Simulation summary

[r²SCAN on HSE06 geometries] zincite (zinc oxide), point defect Ru_Zn, charge 0, spin 2, about Cs symmetry, nucleus: Zn with 4 O at 1.96 to 1.98 Å, 3.13 Å from the atom with the most spin, mean of 2 alike: eQV_zz/h (⁶⁷Zn) = 6.52 MHz, N↑ − N↓ in the atom's Voronoi cell = 0.007 electrons